Calculated properties

Task: estimate the DFT (PBE) result for Fe₂Co₂PtNi₃ in Pmm2 (-0.8% [100] uniaxial strain).
Answer: electronic density of states near the Fermi level (within about 0.2 eV) 0.745 states/eV per atom, spin polarisation of the electronic states near the Fermi level -58.19 %, maximum local spin moment 2.976 μ_B, energy relative to the unstrained structure 0.401 meV/atom and σ (uniaxial, tension positive) -1.217 GPa

Q: What does DFT-LDA give for Hf2SSe2Te in P3m1 (+2.4% biaxial strain in the (0001) plane)?
A: The electronic density of states near the Fermi level (within about 0.2 eV) is 0.152 states/eV per atom.

Q: What does DFT (PBEsol) give for rock-salt zirconium nitride in Fm3̄m (+2% (001) biaxial strain, out-of-plane dimension fixed)?
A: The electronic density of states near the Fermi level (within about 0.2 eV) is 0.341 states/eV per atom, the Fermi-surface average of vF is 9.892 10⁵ m/s, the energy relative to the unstrained structure is 19.01 meV/atom and the mean in-plane stress (negative in compression) is 12.27 GPa.

Task: estimate the DFT (PBE) result for Cu₂Ga₃Al₃ in P4̄m2 (external pressure of 20 GPa).
Answer: electronic density of states near the Fermi level (within about 0.2 eV) 0.298 states/eV per atom

Task: estimate the SCAN result for face-centered cubic tungsten.
Answer: electronic density of states near the Fermi level (within about 0.2 eV) 1.147 states/eV per atom and Fermi-surface average of vF 5.220 10⁵ m/s

Task: estimate the TPSS result for WTiO₄ in Cmmm (biaxial ε∥ = -1.5%, (100) plane).
Answer: electronic density of states near the Fermi level (within about 0.2 eV) 0.573 states/eV per atom

Q: What does DFT-LDA give for Hf₄ZrN₅ in I4/mmm (biaxial ε∥ = +1%, (001) plane)?
A: The electronic density of states near the Fermi level (within about 0.2 eV) is 0.306 states/eV per atom, the energy relative to the unstrained structure is 4.523 meV/atom and the mean in-plane stress (negative in compression) is 6.795 GPa.

Q: What does DFT (PBE) give for TaPBr in P6̄m2 (remark: doubtful)?
A: The electronic density of states near the Fermi level (within about 0.2 eV) is 0.295 states/eV per atom.

Task: estimate the revPBE result for PtNiAl₃ in P3m1.
Answer: electronic density of states near the Fermi level (within about 0.2 eV) 0.213 states/eV per atom

Q: What does r2SCAN meta-GGA give for NiAgCu₂ in P2?
A: The electronic density of states near the Fermi level (within about 0.2 eV) is 0.481 states/eV per atom.

Task: estimate the DFT (PBE) result for AgInBi in Imm2 (+2% [010] uniaxial strain).
Answer: electronic density of states near the Fermi level (within about 0.2 eV) 0.423 states/eV per atom and Fermi-surface average of vF 9.564 10⁵ m/s

Q: What does optB88-vdW give for Ti2PtPdSi4 in Pm?
A: The electronic density of states near the Fermi level (within about 0.2 eV) is 0.432 states/eV per atom.